HSE06-D3(BJ)//r²SCAN+rVV10 gives the etch step (*O)3Si(OH) + HF(g) → (*O)2SiF(OH) + *OH (HF breaking the Si-O back bond) on α-quartz SiO2(10-10) with 7.6 vicinal silanols per nm² (1.31 nm² cell) (remark: r2SCAN+rVV10 missed its lab check on barriers) a forward barrier from the adsorbed state of 2.08 eV and a saddle-point energy relative to the separated-reactant asymptote of 1.44 eV.